Simulation summary

- clean CoSi2(111) surface with Si-Co-Si trilayer termination, reaction SiMe3(NMe2) → C5H14NSi* + H* (by C-H scission; SiMe3(NMe2) = (dimethylamino)trimethylsilane), surface cell area 1.10 nm²: r2SCAN+rVV10 Bader charge of the reacting Si atom at the transition state 0.55 e, Bader charge of the reacting C atom at the transition state 0.61 e, Bader charge of the reacting H atom at the transition state -0.25 e
- otherwise H-covered 4H-SiC(11-20), reaction B(CH3)3(g) → B(CH3)2* + CH3* (dissociative adsorption; B(CH3)2 goes to the C atom and CH3 to the Si atom) at two bonded surface atoms (bare Si and bare C), 1.07 nm² supercell: r2SCAN+rVV10 Bader charge of the reacting Si atom at the transition state 2.80 e, Bader charge of the reacting B atom at the transition state 1.96 e
- single-silanol-terminated (101) surface of α-cristobalite SiO2 with a hydroxyl density of 4.9 nm⁻², etch step (*O)2SiCl2 + HF(g) → (*O)SiCl2F + *OH (HF breaking the Si-O back bond; once the site has reacted with 1 HCl), cell area 1.63 nm²: r2SCAN+rVV10 (remark: charges from the smooth valence density) Bader charge of the reacting Si atom at the transition state 3.11 e, Bader charge of the reacting O atom at the transition state -1.55 e, Bader charge of the reacting F atom at the transition state -0.79 e, Bader charge of the reacting H atom at the transition state 0.69 e
- amorphous Si3N4 with 4.3 NH2 and 4.3 NH per nm², reaction [C3H4F3S]* + MoCl5 → Cl* + [C3H4F3S]MoCl4 at a full inhibitor layer of CF3C2H4SH (bound by CF3C2H4SH + NH2* → C3H4SF3* + NH3; 3.4 per nm²), 1.16 nm² cell: r2SCAN+rVV10 (remark: an unconfirmed saddle; one patch of a glass that a learned potential made; the slab has a lower form) Bader charge of the reacting Si atom at the transition state 2.97 e, Bader charge of the reacting S atom at the transition state -0.32 e, Bader charge of the reacting Mo atom at the transition state 2.00 e, Bader charge of the reacting Cl atom at the transition state -0.63 e
- a-Si2N2O (NH2: 1.7 nm⁻², OH: 3.4 nm⁻², NH: 3.4 nm⁻²), reaction MoF6 → MoF5* + F* (opening one of the surface's Si-N bonds), surface cell area 1.18 nm²: r2SCAN+rVV10 (remark: one patch of a glass that a learned potential made; the slab has a lower form) Bader charge of the reacting Si atom at the transition state 3.31 e, Bader charge of the reacting N atom at the transition state -1.70 e, Bader charge of the reacting Mo atom at the transition state 3.07 e, Bader charge of the reacting F atom at the transition state -0.81 e
- pristine Mo(110), reaction Mo-[C5H13O2Si]* + MoO2Cl2 → Mo-MoOCl2(O[C5H13O2Si])* at a full inhibitor layer of trimethoxy(propyl)silane (bound by Si(nPr)(OMe)3 → SiC5H13O2* + CH2O* + ½ H2; 2.0 per nm²), surface cell area 1.54 nm²: r2SCAN+rVV10 Bader charge of the reacting Si atom at the transition state 2.00 e, Bader charge of the reacting O atom at the transition state -1.01 e
- pristine W(110), reaction SiH(NMe2)3 → Si(NMe2)3* + H* (SiH(NMe2)3 = tris(dimethylamino)silane) at a full inhibitor layer of aniline (bound by aniline → C6H6N* + ½ H2; 2.0 per nm²), surface cell area 1.48 nm²: r2SCAN+rVV10 Bader charge of the reacting Si atom at the transition state 2.78 e, Bader charge of the reacting H atom at the transition state -0.63 e
- a-Al2O3 with a surface OH coverage of 7.2 per nm², reaction O-[C4H12NSi]* + MoO2Cl2 → O-MoOCl2(O[C4H12NSi])* at a full inhibitor layer of bis(dimethylamino)dimethylsilane (bound by SiMe2(NMe2)2 + H* → SiC4H12N* + C2H7N; 1.8 per nm²), less one molecule per cell,, surface cell area 1.11 nm²: r2SCAN+rVV10 (remark: an unconfirmed saddle; one patch of a glass that a learned potential made; other bonds change too; the slab has a lower form) Bader charge of the reacting Si atom at the transition state 3.06 e, Bader charge of the reacting Mo atom at the transition state 2.61 e